We ran r2SCAN ΔSCF on a zirconium-on-germanium substitution (Zr(Ge)) in rutile GeO2 (charge 0, atom: Ge with 6 O at 1.86 to 1.92 Å, 2.9 Å from the defect) (remark: such values missed their lab check) and found that its core-level Ge 2p binding-energy shift (relative to the perfect crystal) is -0.08 eV, its initial-state part of the Ge 2p shift (relative to the perfect crystal) is -0.08 eV and its final-state (screening) part of the Ge 2p shift (relative to the perfect crystal) is 0.00 eV. When a Cl atom (in Cl3Hf; bonded to Hf) of the adsorbed product of the step O-H* + HfCl4 → O-HfCl3* + HCl on hydroxylated hexagonal La2O3(0001) (10.0 OH/nm²) (surface coverage 0.83 nm⁻²) is calculated with PBEsol ΔSCF on r2SCAN+rVV10 geometries (remark: its lab check passed, but had no case like this; one of several forms of this termination; the surface is metastable, as it has a lower form; the product may have lower forms; a little less sure, as it converged slowly), the core-level Cl 2p3/2 binding energy (from the vacuum level of the adsorbate-free surface, calibrated to one measured line) is 201.98 eV. We ran r2SCAN on carbon at an interstitial site (C(i)) in body-centered cubic W (lowest-energy structure on the migration pathway) (remark: the same calculation in PBEsol missed its lab check) and found that its lowest principal value of the elastic dipole (positive if it expands the crystal) is 9.7 eV, its middle principal value of the elastic dipole (positive if it expands the crystal) is 9.7 eV and its highest principal value of the elastic dipole (positive if it expands the crystal) is 30.0 eV. We ran PBE0-D3(BJ) on the gas-phase reaction Ti(N(CH3)2)2Cl2 → Ti(CH3NCH2)Cl2 + HN(CH3)2 (remark: not checked against measurements) and found that its reaction enthalpy at 298 K is 213.2 kJ/mol and its reaction entropy at 298 K and 1 bar is 170 J/(mol K). We ran r2SCAN with spin–orbit coupling + Boltzmann transport with a constant mean free path on barium platinum silicide (BaPtSi3) in #107 (after r2SCAN structural relaxation) (remark: not checked against measurements) and found that its transverse orbital magnetoresistance Δρ/ρ (averaged over three axes, with field times mean free path at 100 T nm) is 1.3 %, its transverse orbital magnetoresistance Δρ/ρ (averaged over three axes, with field times mean free path at 1000 T nm) is 35 %, its longitudinal orbital magnetoresistance Δρ/ρ (averaged over three axes, with field times mean free path at 100 T nm) is 0.63 % and its longitudinal orbital magnetoresistance Δρ/ρ (averaged over three axes, with field times mean free path at 1000 T nm) is 14 %. When a pair of neutral Nb and Hf atoms in vacuum (collision: head-on, energy: CM frame, electronic state: lowest found) is calculated with scalar-relativistic PBE0 (remark: not checked against measurements), the distance of closest approach (at 300 eV) is 0.931 Å, the distance of closest approach (at 1000 eV) is 0.699 Å and the distance of closest approach (at 3000 eV) is 0.517 Å. When tetragonal (P42/nmc) Hf0.5Zr0.5O2:Co with Co at a cation-site fraction of 9.38% and compensating V_O at an O-site fraction of 4.69% (0 GPa, Zr15Hf14Co3O61 quasirandom supercell, single configuration) is calculated with HSE06 (remark: the same calculation in r2SCAN+rVV10 missed its lab check; the tetragonal cell is distorted, and is tetragonal only on average), the mean static permittivity (at fixed strain) is 29.9, the lowest principal static permittivity (at fixed strain) is 22.5, the middle principal static permittivity (at fixed strain) is 28.8 and the highest principal static permittivity (at fixed strain) is 38.3. We ran ωB97M-V//ωB97X-D3(BJ) on the dissociation of SiHF2I into SiF2I and H in the gas phase (remark: not checked against measurements) and found that its bond dissociation energy at 0 K is 3.97 eV. When the 96 O atoms in amorphous mixed oxide of indium, gallium and zinc in the atomic proportions 1:3:2 (defect-free, melt-quenched sample 5) is calculated with r2SCAN (remark: not checked against measurements; a learned potential made the glass), the standard deviation over atoms of the initial-state O 1s shift is 0.43 eV, the lowest initial-state O 1s binding-energy shift (relative to their mean) is -0.96 eV and the highest initial-state O 1s binding-energy shift (relative to their mean) is 1.03 eV. When the fcc Rh(001)/O (6.9 atoms/nm²)/fcc Rh(001) interface (layers listed bottom to top, close-packed directions aligned) is calculated with r2SCAN (remark: an idealized interface; a lower structure may exist), the mean Bader charge of the interlayer's O atoms is -0.75 e and the shortest O-Rh distance is 1.91 Å. When the gas-phase reaction cyclo[C(CH(CH3)2)CH2CH2CH(CH3)CH2CH] → cyclo[C(CH(CH3)2)CH2CH2CH(CH3)CHCH] + H is calculated with RPBE//PBE0-D3(BJ) (remark: not checked against measurements), the reaction enthalpy at 298 K is 313.9 kJ/mol. We ran rev-vdW-DF2 on a BN monolayer on a polar CuBiP2Se6 monolayer (commensurate √7×√7/1×1 stack, 19° relative rotation, matching strain applied to the polar layer, its dipole moment directed away from BN, which faces its copper-free side) (remark: not checked against measurements) and found that its interlayer binding energy is 15.40 meV/Å², its interlayer spacing between the facing atomic planes is 3.450 Å and its electrostatic potential step (vacuum above minus below) is -0.126 V. We ran r2SCAN+rVV10 on perovskite SrHfO3 with 2 Sc for Hf and 1 O vacancy in 8 formula units (lowest arrangement found, stress-free, space group Pm, pseudocubic axes a ≤ b ≤ c) (remark: not checked against measurements; includes local shifts around the defects) and found that its mean polar displacement of Hf along a is 0.000 Å, its mean polar displacement of Hf along b is 0.021 Å, its mean polar displacement of Hf along c is 0.015 Å and its ionic polarization from formal charges is 2.1 μC/cm². We ran scalar-relativistic LDA on a pair of neutral Tc and Au atoms in vacuum (lowest electronic state found, relative to the separated-atom limit) (remark: not checked against measurements) and found that its interaction energy (1.5 Å apart) is 23.81 eV, its interaction energy (1.6 Å apart) is 14.25 eV, its interaction energy (1.8 Å apart) is 3.579 eV, its interaction energy (2 Å apart) is -0.853 eV and its interaction energy (2.2 Å apart) is -2.687 eV. When a Si dangling bond (backed by three N) near the interface of Si3N4 on the polar faces of GaN (1.0 Å into the amorphous Si3N4 from interface 2, the N face, (000-1), of GaN against Si3N4, total charge 0, reaction: Si• + H2 → Si-H + H) is calculated with r2SCAN + harmonic transition-state theory (remark: one path at one site in one model; only H's modes are counted; no tunnelling; not checked against measurements), the kinetic isotope effect on the forward rate, hydrogen over deuterium (at 125 °C) is 4.9 and the kinetic isotope effect on the forward rate, hydrogen over deuterium (at 400 °C) is 2.9. When a tantalum-on-zirconium substitution (Ta(Zr)) in baddeleyite (ZrO2) (most stable configuration of each charge state) is calculated with HSE06 (remark: not checked against measurements), the lowest principal value of the elastic dipole (positive if it expands the crystal) (charge +1, Fermi level at the valence band top) is -8.4 eV, the middle principal value of the elastic dipole (positive if it expands the crystal) (charge +1, Fermi level at the valence band top) is -4.9 eV and the highest principal value of the elastic dipole (positive if it expands the crystal) (charge +1, Fermi level at the valence band top) is -2.1 eV. When gaseous IrOI (name: iodooxoiridium) is calculated with ωB97M-V//ωB97X-D3(BJ) (remark: not checked against measurements; a ground state's spin is unsure; spin-contaminated; probably a little low, as the bonds to iodine come out too short), the vertical electron affinity is 2.55 eV and the anion vertical detachment energy is 2.83 eV. When the gas-phase reaction SiH2Me2 + H2O → SiHMe2(OH) + H2 is calculated with PBE0-D3(BJ) (remark: not checked against measurements; the barrier from the reactants' complex may be much higher), the activation enthalpy at 298 K (one step, from separated reactants) is 138.4 kJ/mol and the activation entropy at 298 K and 1 bar (one step, from separated reactants) is -139 J/(mol K). When gaseous CoH(chd) (name: (1,3-cyclohexadiene)hydridocobalt) is calculated with ωB97X-D3(BJ), the Co-H distance (center to ligand) is 1.573 Å, the shortest Co-C distance (center to ligand) is 2.113 Å, the longest Co-C distance (center to ligand) is 2.157 Å and the H-Co-chd angle is 153 degrees. When an m-Hf0.5Zr0.5O2 (010) slab in vacuum (P21/c, 8 cation layers) (Hf and Zr ordered on alternating planes, unpassivated) is calculated with HSE06 on r2SCAN+rVV10 geometries (remark: not checked against measurements; the k-mesh can miss a band edge), the ionisation energy (face with the higher vacuum level) is 8.96 eV, the ionisation energy (face with the lower vacuum level) is 8.92 eV, the electron affinity (face with the higher vacuum level) is 3.79 eV, the electron affinity (face with the lower vacuum level) is 3.76 eV and the theoretical band gap (counting any surface states) is 5.16 eV. When Cu solute at the (11-23)[1-100] symmetrical tilt grain boundary in hcp Ru (A = 0.83 nm² per solute) is calculated with r2SCAN (remark: only its sign was checked against measurements; the host has moments that may be an artifact), the Rice-Wang change in the work of separation per solute atom (negative if embrittling) (solute at its most stable site on either fracture surface) is -0.79 eV and the change in the work of separation per area (solute at its most stable site on either fracture surface) is -0.15 J/m². We ran harmonic transition-state theory on rev-vdW-DF2 on the reaction AlH2(Cp)* → AlH(Cp)* + H* on Al/Co-terminated CoAl(110) (remark: this method missed its lab check on barriers) and found that its log10 of the forward rate constant in s⁻¹ (200 °C) is 12.9, its log10 of the forward rate constant in s⁻¹ (300 °C) is 13.0, its log10 of the forward rate constant in s⁻¹ (400 °C) is 13.0, its log10 of the backward rate constant in s⁻¹ (300 °C, per site at unit coverages) is 12.0 and its log10 of the reaction probability per collision from the gas (300 °C) is 0.0. We ran DD-RSH-CAM on titanium at an interstitial site (Ti(i)) in alpha-Ga2O3 (remark: a lower state may be missing; not converged with the cell's size; less sure for a partly filled d or f shell; the host's gap may be too wide; this method missed its lab check) and found that its transition level above valence band (+2/+1) is 5.62 eV and its transition level below conduction band (+2/+1) is 0.28 eV. We ran PBEsol on r2SCAN geometries on Ge migration by the vacancy mechanism in NiAl in Pm-3m (on Ni's site, paired with a vacancy of Ni) (remark: not checked against measurements; an upper bound; activation energies built on it missed their lab check) and found that its migration barrier (in all three dimensions) is 2.62 eV and its top of the highest hop in which the guest moves (above the lowest guest-vacancy pair) is 1.91 eV.